r2SCAN gives Rb2OsO4 [Amm2] a D_calc of 5.69 g cm⁻³ and an atomisation energy per atom of 4.55 eV/atom.